YbC6 [P63/mmc], neutral Yb vacancy, 56-atom cell, C-rich; PET-OMat-S (machine-learned potential); defect formation energy: -0.5 eV
(10-10) Zn<sub>2</sub>CuIrLu<sub>4</sub> surface [R-3m, no. 166], 5.5 Å film; DFT (r2SCAN); work function: 3.4 eV
InAlN2 [Pna21], (100) surface, 14.3 Å film; HSE06@PBE; calculated smallest direct gap: 2.308 eV; vs lab value: Al0.5In0.5N (alloy, wurtzite, P63mc): optical gap 2.56 eV (film, sputtered on sapphire, degenerate n-type 10^20-10^21 cm-3, Burstein-Moss shifted)
Fe6Co5Ni [Pmmm], Zn substituting for Co (site 3 of 3), 20% Zn; DFT (PBE); density of states within about 0.4 eV of the Fermi level: 0.920 states/eV per atom; spin polarisation near the Fermi level: -64.05 %; net spin moment of the cell: 23.89 μB; largest spin moment on one atom: 2.784 μB
ScGe<sub>2</sub>SbTe<sub>5</sub> [P3m1, no. 156], neutral Te-on-Ge antisite (site 1 of 2), 36-atom cell; DFT (LDA) (remark: doubtful: the moment doesn't fit the electron count, so bands are partly filled on this k-mesh); net spin moment of the cell: 1.324 μB; largest spin moment on one atom: 0.474 μB
HfTiO4 [I-4m2]; DFT (PBE); highest zone-centre vibration of the computed cell: 833.0 cm⁻¹
Ti<sub>2</sub>HfN<sub>3</sub> [P-3m1, no. 164], N-site Se (next to 3 Hf and 3 Ti), 16.7% Se; DFT (PBEsol); density of states within about 0.4 eV of the Fermi level: 0.430 states/eV per atom
TiSi [Cmmm], (100) surface, 9.1 Å film; DFT (PBEsol); surface energy: 1.8 J/m2
RuMnLaSi<sub>2</sub> [I-4m2, no. 119]; PET-OMat-S (machine-learned potential) (remark: without LO-TO splitting); top optical phonon: 357 cm-1
CoAl<sub>2</sub> [P-3m1, no. 164]; DFT (r2SCAN); density of states within about 0.4 eV of the Fermi level: 0.482 states/eV per atom; spin polarisation near the Fermi level: -24.10 %; largest spin moment on one atom: 0.966 μB
In3SbP2 [I-4m2]; DFT (PBE); highest zone-centre vibration of the computed cell: 286.0 cm⁻¹
ordered Mg<sub>0.6</sub>Zn<sub>0.4</sub>O [R-3m, no. 166], Zn-site Ga, 1 in 8; DFT (PBEsol); substitution energy: 0.9 eV
WSSe [P-3m1], sheet, 4 layers; r2SCAN+D3(BJ); mean electron mass: 0.56 m_e
Mg8S6SeTe [Cm]; DFT (PBE); volume: 25 Å³/atom
CdI2-type MgCl<sub>2</sub>, sheet, 2 layers; DFT (LDA); hole mass (harmonic mean over directions): 4.873 m_e
HfCaAs<sub>2</sub> [R-3m, no. 166], Hf-site W, under -0.5% of biaxial strain in the (0001) plane ({111} on the underlying cubic axes), 1 in 7; PET-OMAD-S (machine-learned potential); substitution energy: 3.6 eV